Simulation summary

At the r²SCAN level, recoil-free γ-ray resonance absorption by iridium-193 in barium platinum iridium oxide Ba2Pt3IrO12 (C2/m) shows a quadrupole splitting (QS) at the Ir site of -5.33 mm/s, an electric field gradient Vzz at Ir of -33.9 ×10²¹ V/m² and an EFG asymmetry parameter η at the Ir site of 0.35.